DFT results

gaseous MnH(CO)2, name: dicarbonylhydridomanganese; B2GP-PLYP-D3(BJ)//ωB97X-D3(BJ) (remark: not checked against measurements; a ground state's spin is unsure; spin-contaminated); vertical ionisation energy (VIE) 6.89 eV; adiabatic IP 6.35 eV; vertical electron affinity EA_v 0.63 eV; adiabatic electron affinity (EA_a) 1.21 eV
pair of neutral Rh and Tl atoms in vacuum, lowest electronic state found, relative to the separate atoms; scalar-relativistic CCSD(T) (remark: not checked against measurements; lacks spin-orbit coupling, which matters here); interaction energy at a separation of 1.1 Å 194.0 eV; interaction energy at a separation of 1.2 Å 126.7 eV; interaction energy at a separation of 1.3 Å 82.62 eV; interaction energy at a separation of 1.4 Å 53.53 eV; interaction energy at a separation of 1.5 Å 34.08 eV; interaction energy at a separation of 1.6 Å 21.17 eV
low-density a-InGaZnO4 (ρ = 5.24 g/cm³), Ga atom (bonded to 4 O; 2.60 Å from the defect) at an O vacancy (charge +2; the missing O was bonded to 2 Ga and 2 Zn; nearest metals Zn at 1.8 Å, Zn at 2.5 Å, Ga at 2.5 Å, Ga at 2.6 Å and Zn at 3.5 Å); DFT-r2SCAN (remark: not checked against measurements; a learned potential made the glass; includes a lasting rearrangement of the glass; without the cell's charged background, about 0.2 eV higher per unit of positive charge; with the core hole its sign may differ); initial-state contribution to the Ga 1s binding energy shift from the average over Ga atoms in the defect-free film -0.31 eV; initial-state Ga 1s core-level shift (CLS) from the same atom's binding energy in the pristine structure -0.45 eV
B substituting for one W atom in the first layer of the W(100) surface, B relaxes off the site; rev-vdW-DF2 (remark: this method missed its lab check on pure metals); ΔE for host + BH3(g) → host with B in place of one W + 3/2 H2(g) + W(s) -1.73 eV; energy of the impurity at this site relative to the same kind of site 4.6 Å deep (negative means more stable here) -3.63 eV
exposed (010) plane of Hf0.5Zr0.5O2 in the polar orthorhombic Pca21 structure, polar axis c, with water at a chemical potential of -1.5 eV from a free molecule's energy at 0 K, lowest termination found; r2SCAN+rVV10 (remark: this method missed its lab check); surface energy 1.71 J/m²
amorphous AlOF, reaction Al* + F* + H2(g) → AlH* + HF(g) at a top Al atom (originally bonded to 4 F and 2 O), in a rebuilt form of the surface, 1.39 nm² cell; rev-vdW-DF2//r2SCAN+rVV10 (remark: not checked against measurements; one site of one small amorphous model); ΔE of ligand uptake 1.86 eV
hydrogenated amorphous silicon carbonitride (SiCN:H) with 39% H (modelled as Si36N22C28H54), reaction Si-C + CH3OH → Si-OCH3 + H-C of one molecule with one Si-C bond, at one 1.9 Å bond picked as typical, with the attacked Si bonded to 1 N and 3 C, and the leaving C to 1 H and 3 Si at angles of 104°, 110° and 121° to the bond; PBE0-D3(BJ) on r2SCAN+rVV10 geometries (remark: the same calculation in r2SCAN+rVV10 missed its lab check on reaction energies; the glass is a bond-switching model); energy of reaction from the separated gas molecule and glass, negative when energetically favored 1.63 eV
Ge(110), with one H on each top Ge atom, etch step (*Ge)(*GeH)2GeH + H2O(g) → (*Ge)(*GeH)GeH(OH) + *GeH2 (H2O breaking the Ge-Ge chain bond), 1.36 nm² cell; r2SCAN+rVV10; Ge-O distance at the transition state (a bond that the reaction forms) 1.93 Å; Ge-H distance at the transition state (a bond that the reaction forms) 1.81 Å; oxygen–hydrogen separation in the transition state for the bond that breaks 1.19 Å; scissile Ge–Ge bond length in the transition-state geometry 3.57 Å; lower limit of the transition-state imaginary vibrational frequency 582 cm-1
wurtzite GaN, defect pair of an aluminum dopant on a gallium site and the nitrogen self-interstitial, charge +2, spin 1/2, about C1 symmetry, nucleus: N with 1 N at 1.18 Å and 2 Ga at 2.06 to 2.12 Å, 1.18 Å from the atom with the most spin; DFT-HSE06; atomic p spin population ρ_p (PAW sphere) 0.169 electrons
orthorhombic ScGe2 in Cmcm, no. 63, (010) top surface, current in that plane and perpendicular to [001], single crystal with fully diffuse surfaces; r2SCAN + a Boltzmann size-effect model (remark: not checked against measurements; its bulk resistivity comes from a calculation that missed its lab check); 295 K resistivity of a square nanowire, 5 nm × 5 nm cross-section 48.5 μΩ cm; 295 K resistivity of a square nanowire, 10 nm × 10 nm cross-section 33.3 μΩ cm; 295 K resistivity of a square nanowire, 20 nm × 20 nm cross-section 25.8 μΩ cm
single Pt adatom on the Al(111) surface, unreacted with the surface; DFT-PBEsol (remark: the same calculation in r2SCAN+rVV10 missed its lab check; the program warned about an electronic state); E_bind vs. free atom (> 0 if bound) 6.73 eV
3C-SiC in F-43m, vacancy of C next to a vacancy of Si, 3C polytype, charge +1, spin 3/2, about C3v symmetry, nucleus: Si with 4 C at 1.88 to 1.89 Å, 4.61 Å from the atom with the most spin, mean of 6 alike; DFT-HSE06 (remark: a state with opposed spins is lower; not HSE06's ground state; the isotropic part lacks core polarization); weakest principal silicon-29 hyperfine coupling -1.62 MHz; intermediate-magnitude principal value of the ²⁹Si hyperfine tensor -1.68 MHz; silicon-29 hyperfine interaction along the principal axis of strongest coupling -2.98 MHz
H atom adsorbed on Rh(111) at a H precoverage of 10.2 nm⁻², 1.57 nm² cell; rev-vdW-DF2; closest H(ads)–Rh(surf) contact 1.83 Å
zincite (ZnO), copper dopant on a zinc site, charge +1, spin 1, about C1 symmetry, nucleus: O with 1 Cu at 1.91 Å and 3 Zn at 1.99 to 2.02 Å, 1.91 Å from the atom with the most spin; DFT-HSE06 (remark: the sign means little, as η is near 1); ¹⁷O quadrupole coupling constant -1.17 MHz; asymmetry parameter η 1
amorphous 4:2:3 indium-gallium-zinc oxide, In atom (bonded to 7 O; to 6 O without the defect; 3.31 Å from the defect) at interstitial H (charge -1; as a hydroxyl; nearest metals Ga at 2.4 Å, Zn at 2.5 Å, Ga at 2.8 Å, Ga at 2.9 Å and In at 3.0 Å); DFT-r2SCAN (remark: such values missed their lab check, which had only other elements; a learned potential made the glass; it may ionize in a larger cell; metals trap two of the electrons, and in HSE06 such forms are almost never as stable as charge +1; includes a lasting rearrangement of the glass); C_Q (e²qQ/h) of ¹¹⁵In -225 MHz; electric field gradient asymmetry parameter 0.75
transfer of 2 SnCl2 units from the solid to the gas phase as Sn2Cl4, chain structure, space group Pnma, 4 formula units per primitive cell; rev-vdW-DF2 (remark: this method missed its lab check on differences between like compounds); ΔE_ZPE (gas minus crystal) -0.8 kJ mol⁻¹
SiOC(CH3)(CHC(CH3)(O))(a) fragmentation to acac(a) + Si(a) on (211)-oriented iridium, acac: acetylacetonate; harmonic transition-state theory on optB88-vdW//rev-vdW-DF2 (remark: the same calculation in rev-vdW-DF2 missed its lab check on barriers; a much lower path may exist; an earlier saddle may be higher; no saddle, and the path may rise further); log10 of the forward rate constant in s⁻¹ at 200 °C -0.4; log10 of the forward rate constant in s⁻¹ at 300 °C 2.1; log10 of the forward rate constant in s⁻¹ at 400 °C 3.7; log10 of the reverse reaction rate per site in s⁻¹ at unit coverages and 300 °C 2.6
hydroxylated m-ZrO2(-111) slab carrying 4.5 bridging OH per nm², reaction O-H* + MoOCl4 → O-MoOCl3* + HCl, 1.33 nm² cell; ωB97M-V//r2SCAN+rVV10 (remark: r2SCAN+rVV10 missed its lab check on barriers; a lower path may exist); TS energy relative to separated reactants -2.04 eV
beta-Si3N4 in P63/m, interstitial Ti, in the growth that favours it most, with chemical potentials relative to the elements of -1.67 eV for Ti; r2SCAN with HSE06 band edges (remark: a lower state may be missing; not checked against measurements); charge-state +2 formation energy (E_F at the VB maximum) -1.33 eV; charge-state +1 formation energy (E_F at the VB maximum) 1.36 eV; charge-state 0 formation energy (E_F at the VB maximum) 6.30 eV; charge-state -1 formation energy (E_F at the VB maximum) 11.62 eV; charge-state -2 formation energy (E_F at the VB maximum) 18.03 eV; formation energy with the Fermi level at midgap 4.24 eV
the gas-phase protolysis TiCpCl3 + HCOOH → Ti(HCOO)CpCl2 + HCl; transition-state theory with Eckart tunneling on ωB97M-V//ωB97X-D3(BJ) (remark: this method missed its lab check on rates); decadic logarithm of the fraction of reactive collisions in the infinite-pressure limit at 100 °C -10.7; decadic logarithm of the fraction of reactive collisions in the infinite-pressure limit at 200 °C -9.8; decadic logarithm of the fraction of reactive collisions in the infinite-pressure limit at 300 °C -9.3; decadic logarithm of the fraction of reactive collisions in the infinite-pressure limit at 400 °C -8.8
the reaction Ti(HBr)(NH)Br* → Ti(NH)Br* + HBr* on N/Ti-terminated TiN(100); rev-vdW-DF2 (remark: freeing the products takes more than this barrier; a reactant or product has no intact minimum); Ti-Br bond length in the transition state (breaking bond) 3.45 Å; rigid-slab imaginary frequency at the first-order saddle point, given as a positive number 27 cm-1; q_ads(TS), net Bader charge -0.29 e; ZPE difference between transition state and initial state 0.02 eV
second transition state in the aqueous oxidation of the Si-Si bond of SiH2(OH)-SiH2CH3 (a cluster model of carbon-doped silicon) by peracetic acid, 3 further explicit waters, etchant at 1 mol/L, multistep oxidation; at this point: 2 H transfers; B3LYP-D4/C-PCM; Si–Si distance to the leaving group 2.351 Å; unsigned wavenumber of the imaginary mode 407 cm-1
h-BN in P63/mmc, interstitial Si; G0W0@r2SCAN + r2SCAN+rVV10 relaxation energies (remark: a lower state may be missing; the host's gap may be too narrow; not converged with the cell's size; not checked against measurements); ε(-/2-) − E_v 5.27 eV
hydroxylated monoclinic HfO2(-111), with 2.3 terminal OH and 2.3 bridging OH per nm², reaction O-H* + Hf(NEt2)4 → O-Hf(NEt2)3* + HNEt2 (first ligand exchange), 1.31 nm² cell; r2SCAN+rVV10 (remark: not checked against measurements); adsorption energy prior to reaction, negative for binding -2.07 eV; reaction energy ΔE, separated reactants → separated products -2.61 eV; reaction energy at the most stable site found, from separated reactants to separated products -3.01 eV; ΔE_rxn from the separated reactants to the adsorbed products, prior to desorption -2.27 eV